Computed values

GaZnSc2 in #123, In(Ga), 1 out of 8; SOGGA (remark: doubtful: it includes the strain energy of another functional's geometry); substitution energy 0.48 eV
Sn4Rh6La in #187, Pb(Sn) (9-fold site), 1 out of 12; HSE06; substitution energy 1.38 eV